Computed values

| crystal | symmetry | case | method | remark | result | observed |
|---|---|---|---|---|---|---|
| Au | Fm-3m | - | r²SCAN | - | density of states within about 0.2 eV of the Fermi energy 0.272 states/eV per atom; mean magnitude of the group velocity on the Fermi surface 14.16 10⁵ m/s; G_Hill 18.38 GPa; Young's modulus E in the Hill approximation 53.06 GPa; elastic stiffness constant C11 170.4 GPa; elastic stiffness constant C12 148.7 GPa | shear modulus = 28 GPa (hard), Young's modulus = 80 GPa, C11 = 192.44 GPa (single crystal, 296.5 K), C12 = 157 GPa (fcc) |
| PbVS2 | #194 | - | WC | - | density of states within about 0.2 eV of the Fermi energy 0.375 states/eV per atom | - |
| Hf2Ti2CN3 | R3m | - | WC | - | density of states within about 0.2 eV of the Fermi energy 0.362 states/eV per atom | - |
| PdNi | P-6m2 | +1.5% biaxial strain in the (10-10) plane | LDA | - | density of states within about 0.2 eV of the Fermi energy 2.000 states/eV per atom; mean magnitude of the group velocity on the Fermi surface 2.156 10⁵ m/s; degree of spin polarisation around E_F -78.29 %; highest spin moment of any atom 0.791 Bohr magnetons | - |
| Sb | #221 | - | WC | doubtful | density of states within about 0.2 eV of the Fermi energy 0.502 states/eV per atom; mean magnitude of the group velocity on the Fermi surface 15.90 10⁵ m/s | - |
| CrCo2Si | #225 | - | r²SCAN | - | density of states within about 0.2 eV of the Fermi energy 0.453 states/eV per atom; mean magnitude of the group velocity on the Fermi surface 2.514 10⁵ m/s; degree of spin polarisation around E_F 99.98 %; highest spin moment of any atom 2.046 Bohr magnetons | - |
| rock-salt TiN | - | - | GGA-PBEsol | - | density of states within about 0.2 eV of the Fermi energy 0.390 states/eV per atom; mean magnitude of the group velocity on the Fermi surface 7.524 10⁵ m/s | - |
| Mo | Im-3m | at 2 GPa | r²SCAN | - | density of states within about 0.2 eV of the Fermi energy 0.568 states/eV per atom; mean magnitude of the group velocity on the Fermi surface 8.379 10⁵ m/s | - |
| TiSi2-type TiGe2 | - | strained +1.5% in shear between [001] and [010] | LDA | - | density of states within about 0.2 eV of the Fermi energy 0.358 states/eV per atom | - |
| NiAuPd2Ge2 | #187 | - | optB86b-vdW | - | density of states within about 0.2 eV of the Fermi energy 0.531 states/eV per atom | - |
| ZnAgPt2 | #47 | - | optB88-vdW | - | density of states within about 0.2 eV of the Fermi energy 0.342 states/eV per atom; mean magnitude of the group velocity on the Fermi surface 7.807 10⁵ m/s; G_Hill 36.91 GPa; Young's modulus E in the Hill approximation 102.8 GPa; VRH Poisson's ratio 0.392; isotropic aggregate V_P 3.745 km s⁻¹ | - |
| NiCu | P-6m2 | -3% biaxial strain in the (0001) plane | GGA-PBE | doubtful | density of states within about 0.2 eV of the Fermi energy 1.151 states/eV per atom | - |
| TbRhSi3 | I4mm | +1.5% biaxial strain in the (001) plane | GGA-PBEsol | - | density of states within about 0.2 eV of the Fermi energy 2.180 states/eV per atom; degree of spin polarisation around E_F -85.86 %; highest spin moment of any atom 5.831 Bohr magnetons | - |
| MnReYbSb2 | #156 | - | GGA-PBE | 4f moments left out | density of states within about 0.2 eV of the Fermi energy 0.496 states/eV per atom; degree of spin polarisation around E_F 49.17 %; highest spin moment of any atom 2.591 Bohr magnetons | - |
| Mo2SbS2 | #11 | uniaxial [001] strain of -3%, laterally clamped | GGA-PBE | - | density of states within about 0.2 eV of the Fermi energy 0.331 states/eV per atom; energy relative to the unstrained structure 6.342 meV per atom; uniaxial stress σ (positive in tension) -3.434 GPa | - |
| ZrNbPb2O6 | #225 | - | r2SCAN+rVV10 | - | density of states within about 0.2 eV of the Fermi energy 0.390 states/eV per atom | - |
| PtTiSe4 | #164 | - | LDA (VWN) | - | density of states within about 0.2 eV of the Fermi energy 0.301 states/eV per atom | - |
| body-centered tetragonal In | - | - | PW91 | - | density of states within about 0.2 eV of the Fermi energy 0.469 states/eV per atom; mean magnitude of the group velocity on the Fermi surface 14.22 10⁵ m/s | - |
| NiPd2MoGe2 | #115 | - | GGA-PBEsol | - | density of states within about 0.2 eV of the Fermi energy 1.056 states/eV per atom | - |
| AuTi3C | #221 | - | GGA-PBE | - | density of states within about 0.2 eV of the Fermi energy 0.532 states/eV per atom; G_Hill 111.2 GPa; Young's modulus E in the Hill approximation 274.2 GPa; elastic stiffness constant C11 362.7 GPa; elastic stiffness constant C12 75.29 GPa; elastic stiffness constant C44 93.61 GPa | - |
| In4NAs3 | #160 | ε_biax = -2.4% in the (10-10) plane | LDA | - | density of states within about 0.2 eV of the Fermi energy 0.085 states/eV per atom; energy relative to the unstrained structure 9.490 meV per atom; ⟨σ_∥⟩ (tension positive) -2.651 GPa | - |
| Ni2Pd2GeSi3 | #6 | ε_biax = -0.5% in the (001) plane | BLYP | - | density of states within about 0.2 eV of the Fermi energy 0.327 states/eV per atom | - |
| In2NAs | #115 | fixed In2NP cell | GGA-PBE | doubtful | density of states within about 0.2 eV of the Fermi energy 0.123 states/eV per atom | - |
| Bi2SnPb | #156 | ε_biax = +0.75% in the (0001) plane | GGA-PBE | - | density of states within about 0.2 eV of the Fermi energy 0.288 states/eV per atom; energy relative to the unstrained structure 0.347 meV per atom; ⟨σ_∥⟩ (tension positive) 0.194 GPa | - |